Fe-Pt compound Fe4Pt (I4/m), spins parallel; AM05; max. atomic spin moment ms 2.604 Bohr magnetons
copper chromium aluminum selenide CuCr4AlSe8 (F-43m), +1% uniaxial strain along [110]; hybrid DFT (HSE06); max. atomic spin moment ms 3.198 Bohr magnetons
manganese iron indium oxide Mn6FeInO2 (Fm-3m); hybrid DFT (HSE06); max. atomic spin moment ms 4.078 Bohr magnetons
rubidium erbium sulfide RbErS2 (R-3m), at 6 GPa; WC; max. atomic spin moment ms 2.825 Bohr magnetons
C10H22MnN4O16P4 (P-1); vdW-DF-C09; max. atomic spin moment ms 4.529 Bohr magnetons
NbMo2Se4Te2 (P-6m2), +1.6% uniaxial strain along [11-20]; HSE06+D3(BJ); max. atomic spin moment ms 0.354 Bohr magnetons
K2Pd2CoS4 (Fmmm), spins alternating (100) planes; DFT-PBEsol; max. atomic spin moment ms 0.917 Bohr magnetons; energy relative to the ferromagnetically initialized state 9.56 meV per Co atom
Ca3FeNb2O9 (P-3m1); optB88-vdW; max. atomic spin moment ms 0.000 Bohr magnetons
potassium manganese vanadium fluoride KMnVF6 (P312); DFT (r2SCAN); max. atomic spin moment ms 4.609 Bohr magnetons
K2CuC2O6 (Fdd2), at 3 GPa; hybrid DFT (HSE06); max. atomic spin moment ms 0.749 Bohr magnetons
indium manganese gallium chloride InMnGaCl6 (P312), spins ferromagnetic; DFT (r2SCAN); max. atomic spin moment ms 4.493 Bohr magnetons
CaOsF6 (R-3m); hybrid DFT (HSE06); max. atomic spin moment ms 1.233 Bohr magnetons
vanadium gallium fluoride VGaF3 (Pm-3m), -1% biaxial strain in the (001) plane; DFT-PBEsol; max. atomic spin moment ms 2.214 Bohr magnetons; strain-induced change in total energy 1.616 meV/atom; mean in-plane stress σ∥ (positive = tensile) -1.969 GPa
calcium osmium bismuth oxide Ca2OsBiO6 (R-3), -3% biaxial strain in the (0001) plane; DFT-PBEsol; max. atomic spin moment ms 1.936 Bohr magnetons; strain-induced change in total energy 19.46 meV/atom; mean in-plane stress σ∥ (positive = tensile) -8.475 GPa
zinc nickel oxide ZnNiO2 (Pmmm); PBEsol+U; max. atomic spin moment ms 1.742 Bohr magnetons
barium gallium iron oxide Ba2GaFe3O8 (P3); LDA+U (remark: not the ground state); max. atomic spin moment ms 4.142 Bohr magnetons
ordered SrCuCrTe0.5S2.5 (Pm); hybrid DFT (HSE06); max. atomic spin moment ms 3.117 Bohr magnetons
Co2SbPO6 (Cmcm); DFT-PBEsol (remark: not the ground state); max. atomic spin moment ms 2.575 Bohr magnetons
BaFe2P4O14 (C2/c); DFT (r2SCAN) (remark: not the ground state); max. atomic spin moment ms 4.231 Bohr magnetons
C10H6Cl2CuI4N2 (P-1); HSE06+D3(BJ); max. atomic spin moment ms 0.653 Bohr magnetons
KCr2F7 (Cmmm); hybrid DFT (HSE06) (remark: not the ground state); max. atomic spin moment ms 2.591 Bohr magnetons
K2PbMnV2O8 (P-3m1), on the lattice of K2BaMnV2O8; N12; max. atomic spin moment ms 4.387 Bohr magnetons
gadolinium indium selenide GdInSe2 (R-3m); B3PW91; max. atomic spin moment ms 6.863 Bohr magnetons
CrSn2O6 (P42/mnm); DFT (r2SCAN); max. atomic spin moment ms 2.084 Bohr magnetons; median of the energy distribution of optical transitions 4.841 eV